First-principles data

## orthorhombic Sb2Se3 (space group Pnma), interstitial Ar
r2SCAN+rVV10 with HSE06 band edges results
remark: the carriers may be the host's own; a lower state may be missing; a further charge may be stable
minimum stable charge q_min: 0.00 e

## monoclinic As2Se3 (space group P21/c), Bi on Se's site, on the 4e site with 2 As neighbours at a mean 2.45 Å
hybrid DFT (HSE06) results
remark: a further charge may be stable; not checked against measurements
minimum stable charge q_min: -1 e

## Si2CN4 (space group Aea2, orthorhombic), Pd_Si defect
hybrid DFT (HSE06) results
remark: a charge may not be stable; the carriers may be the host's own
minimum stable charge q_min: -4 e

## InAlP2 (space group P-4m2), interstitial Mo
hybrid DFT (HSE06) results
remark: a lower state may be missing; this method missed its lab check
minimum stable charge q_min: 0.00 e